Computed values

PBEsol + non-self-consistent spin-orbit coupling on rescaled r²SCAN geometries gives a free-standing [111] nanowire (d = 0.75 nm) of Ta (tantalum) (space group Im-3m, #229) (7-atom repeat unit, axial transport at 300 K) (remark: not checked against measurements; functionals differ widely on its moments) a Sharvin conductance at a Fermi-level offset of -0.2 eV of 4.12 G₀, a Sharvin conductance at a Fermi-level offset of -0.1 eV of 6.35 G₀, a Sharvin conductance at a Fermi-level offset of +0.1 eV of 7.67 G₀ and a Sharvin conductance at a Fermi-level offset of +0.2 eV of 9.38 G₀.
RPBE on rescaled r²SCAN geometries gives a free-standing [10-10] nanowire (d = 0.63 nm) of MoP (molybdenum phosphide) (space group P-6m2, #187) (12 atoms per unit cell, composition Mo₆P₆, T = 300 K, transport along the wire axis) (remark: not checked against measurements; partly reconstructed from the ideal cut) a ballistic conductance G_b of 1.99 G₀, a ballistic conductance per unit area of 0.493 ×10¹⁵ S/m², a ballistic G/A as a fraction of the bulk value of 0.826 and a (σ/τ)/(σ/τ)_bulk at equal constant τ of 0.509.
RPBE on rescaled r²SCAN geometries predicts that a free-standing [111] nanowire (d = 1.31 nm) of Ag (silver) (space group Fm-3m, #225) (55-atom repeat unit, axial transport at 300 K) (remark: not checked against measurements; the k-mesh may miscount a channel) has a Sharvin conductance at a Fermi-level offset of -0.2 eV of 8.21 G₀, a Sharvin conductance at a Fermi-level offset of -0.1 eV of 9.56 G₀, a Sharvin conductance at a Fermi-level offset of +0.1 eV of 9.03 G₀ and a Sharvin conductance at a Fermi-level offset of +0.2 eV of 10.4 G₀.
DFT (r2SCAN) gives a free-standing [110] nanowire (d = 0.49 nm) of IrAl (space group Pm-3m, #221) (6 atoms per unit cell, composition Al₃Ir₃, T = 300 K, transport along the wire axis) (remark: not checked against measurements; magnetic here, unlike the bulk, perhaps spuriously; functionals differ widely on its moments; its moments gain little, and may vanish with more k-points; very sensitive to the Fermi level) a ballistic conductance G_b of 1.13 G₀, a ballistic conductance per unit area of 0.459 ×10¹⁵ S/m², a ballistic G/A as a fraction of the bulk value of 1.50, a (σ/τ)/(σ/τ)_bulk at equal constant τ of 0.755 and a G↑/(G↑ + G↓) in the ballistic limit (↑ = majority spin) of 75 %.
RPBE on rescaled r²SCAN geometries gives a free-standing [100] nanowire (d = 0.82 nm) of RuAl (ruthenium aluminide) (space group Pm-3m, #221) (12 atoms per unit cell, composition Al₆Ru₆, T = 300 K, transport along the wire axis) (remark: not checked against measurements; functionals differ widely on its moments) a ballistic conductance G_b of 7.92 G₀, a ballistic conductance per unit area of 1.12 ×10¹⁵ S/m², a ballistic G/A as a fraction of the bulk value of 0.904, a (σ/τ)/(σ/τ)_bulk at equal constant τ of 0.738 and a G↑/(G↑ + G↓) in the ballistic limit (↑ = majority spin) of 54 %.
DFT-PBEsol predicts that a free-standing 0.61 nm diameter [2-1-10] nanowire of Co (space group P63/mmc) (7 atoms per repeat, 300 K, current along the wire) (remark: not checked against measurements; a lower magnetic state may have been missed) has a Sharvin conductance at a Fermi-level offset of -0.2 eV of 6.12 G₀, a Sharvin conductance at a Fermi-level offset of -0.1 eV of 6.69 G₀, a Sharvin conductance at a Fermi-level offset of +0.1 eV of 6.77 G₀ and a Sharvin conductance at a Fermi-level offset of +0.2 eV of 6.42 G₀.
PBEsol on rescaled r²SCAN geometries predicts that a free-standing [110] nanowire (d = 0.49 nm) of CuAl₂ (copper dialuminide) (space group I4/mcm, #140) (11 atoms per unit cell, composition Al₇Cu₄, T = 300 K, transport along the wire axis) (remark: not checked against measurements; partly reconstructed from the ideal cut) has a ballistic conductance G_b of 2.27 G₀, a ballistic conductance per unit area of 0.941 ×10¹⁵ S/m², a ballistic G/A as a fraction of the bulk value of 1.05 and a (σ/τ)/(σ/τ)_bulk at equal constant τ of 0.654.
DFT (r2SCAN) predicts that a free-standing [2-1-10] nanowire (d = 0.96 nm) of Os (osmium) (space group P6₃/mmc, #194) (14-atom repeat unit, axial transport at 300 K) (remark: not checked against measurements; magnetic here, unlike the bulk, perhaps spuriously; functionals differ widely on its moments; another spin state competes) has a Sharvin conductance at a Fermi-level offset of -0.2 eV of 13.8 G₀, a Sharvin conductance at a Fermi-level offset of -0.1 eV of 14.8 G₀, a Sharvin conductance at a Fermi-level offset of +0.1 eV of 15.1 G₀ and a Sharvin conductance at a Fermi-level offset of +0.2 eV of 14.8 G₀.
PBEsol on rescaled r²SCAN geometries predicts that a free-standing [110] nanowire (d = 0.82 nm) of MoSi₂ (molybdenum disilicide) (space group I4/mmm, #139) (18 atoms per unit cell, composition Mo₆Si₁₂, T = 300 K, transport along the wire axis) (remark: not checked against measurements; functionals differ widely on its moments; its moments gain little, and may vanish with more k-points) has a Sharvin conductance at a Fermi-level offset of -0.2 eV of 3.04 G₀, a Sharvin conductance at a Fermi-level offset of -0.1 eV of 5.10 G₀, a Sharvin conductance at a Fermi-level offset of +0.1 eV of 4.54 G₀ and a Sharvin conductance at a Fermi-level offset of +0.2 eV of 3.19 G₀.
DFT (r2SCAN) predicts that a free-standing [010] nanowire (d = 0.57 nm) of PtSi (platinum silicide) (space group Pnma, #62) (6 atoms per unit cell, composition Pt₃Si₃, T = 300 K, transport along the wire axis) (remark: not checked against measurements; magnetic here, unlike the bulk, perhaps spuriously; another spin state competes) has a Sharvin conductance at a Fermi-level offset of -0.2 eV of 3.51 G₀, a Sharvin conductance at a Fermi-level offset of -0.1 eV of 3.14 G₀, a Sharvin conductance at a Fermi-level offset of +0.1 eV of 2.09 G₀ and a Sharvin conductance at a Fermi-level offset of +0.2 eV of 1.39 G₀.
DFT (r2SCAN) gives a free-standing [110] nanowire (d = 0.45 nm) of Nb (niobium) (space group Im-3m, #229) (4-atom repeat unit, axial transport at 300 K) (remark: not checked against measurements; magnetic here, unlike the bulk, perhaps spuriously; another spin state competes) a Sharvin conductance at a Fermi-level offset of -0.2 eV of 1.86 G₀, a Sharvin conductance at a Fermi-level offset of -0.1 eV of 1.96 G₀, a Sharvin conductance at a Fermi-level offset of +0.1 eV of 1.96 G₀ and a Sharvin conductance at a Fermi-level offset of +0.2 eV of 1.98 G₀.
DFT (r2SCAN) gives a free-standing 0.96 nm diameter [110] nanowire of NbAs (space group I41md) (20 atoms per repeat, as Nb10As10, 300 K, current along the wire) (remark: not checked against measurements; partly reconstructed from the ideal cut) a Sharvin conductance at a Fermi-level offset of -0.2 eV of 3.88 G₀, a Sharvin conductance at a Fermi-level offset of -0.1 eV of 3.06 G₀, a Sharvin conductance at a Fermi-level offset of +0.1 eV of 3.95 G₀ and a Sharvin conductance at a Fermi-level offset of +0.2 eV of 3.27 G₀.